DFT results

## Fr2SiS4 (space group C2/m)
r²SCAN+rVV10 results
nearest neighbours (Si–S): 2.05 Å
nearest neighbours (S–S): 2.10 Å
nearest neighbours (Fr–S): 3.56 Å